Computed values

second intermediate in the aqueous cleavage of the Ge-O bond of GeF3-OSi(OH)3 (a cluster model of a silicate of Ge) by HF, 3 further explicit waters, etchant at 1 mol/L, associative path; at this point: adduct by ωB97M-V/SMD//B3LYP-D4 => Ge-O Wiberg bond order (bond to the leaving group) 0.60, IAO net charge q(Ge) of the central atom 1.86 e, partial charge on the leaving oxygen from intrinsic atomic orbital analysis -1.00 e